* amorphous InGaZnO4 of low density (5.24 g/cm³), In atom (with a share of the trapped electrons; neighbours O at 2.12, 2.16 and 2.28 Å; nearest metal Zn at 2.60 Å; 1.79 Å from the defect) at an O vacancy (charge 0; the missing O was bonded to 1 In and 2 Zn; nearest metals Zn at 1.6 Å, In at 1.8 Å, Zn at 2.1 Å, Zn at 3.8 Å and In at 4.0 Å): HSE06 on r2SCAN geometries (remark: such values missed their lab check, which had only other elements; a learned potential made the glass) quadrupole coupling C_Q of ¹¹⁵In -324 MHz, field-gradient asymmetry η 0.44